Calculations on a Se-for-S substitution (Se_S) (next to 3 Hg and 1 Zn) in HgZn3S3Te (P3m1, trigonal) (1 out of 12) with DFT (LDA) (remark: doubtful: it includes the strain energy of another functional's geometry) yield an energy of substitution of 0.39 eV. With DFT (r2SCAN), we obtain for a Ni-for-Ti substitution (Ni_Ti) in α2-Ti3Al (1 out of 18) an energy of substitution of 0.52 eV. With DFT (r2SCAN), we obtain for the (1 0 0) face of TiV6Mn2 (C2/m, monoclinic) (4.4 Å thick film) (remark: doubtful) an E_surf of 2.44 J m⁻². With vdW-DF3-opt1, we obtain for a Mn-for-Ni substitution (Mn_Ni) (6-fold site) in Ti4Ni7Ge6 (Im-3m, cubic) (1 out of 14) a DOS near E_F (about ±0.4 eV) of 0.814 states/eV per atom.